Computed values

TiFeN2 [P63/mmc] by r²SCAN => bulk modulus 254 GPa
TlAuS [Imma] by r²SCAN+rVV10 => density 8.68 g/cm³, energy above competing phases 203 meV/atom, cohesive energy 3.19 eV/atom, states at Fermi level 0.23 per eV per atom
NaAsSeS [Cc] by HSE => calculated least direct gap 2.10 eV
CrPt5As [P4/mmm] by GGA-PBE => volume 16.1 Å³ per atom
Mn2MgAs2 [P42/nmc] by r²SCAN+rVV10 => volume 21.4 Å³ per atom
Fe2NaCl7 [P21] by GGA-PBE => largest atomic moment 3.57 μB, magnetisation 0.00 T, lead of parallel spins over the best other order -63 meV per magnetic atom
Rb2NiCl6 [Fm-3m] by r²SCAN => net magnetic moment 0.00 μB per atom
Li7Mn2O9 [Cm] by r²SCAN+U => largest atomic moment 2.45 μB, magnetisation 0.24 T, size of the spin polarisation at Fermi level 100 %, lead of parallel spins over the best other order 42 meV per magnetic atom